1. Br-Ge(100) surface (2×1, 1 Br on each dimer atom), etch step (*Ge)GeBr3 + HBr(g) → *GeH + GeBr4(g) (HBr breaking the last Ge-Ge back bond; once the site has reacted with 2 HBr), computational cell spanning 1.28 nm² in the surface plane: r²SCAN+rVV10 (remark: includes the strain of a crowded layer; the saddle covers only a later part of the step) Ge-Br distance at the transition state (a bond that the reaction forms) 3.14 Å, Ge-H distance at the transition state (a bond that the reaction forms) 1.74 Å, Br-H distance at the transition state (a bond that the reaction breaks) 1.75 Å, Ge-Ge distance at the transition state (a bond that the reaction breaks) 5.56 Å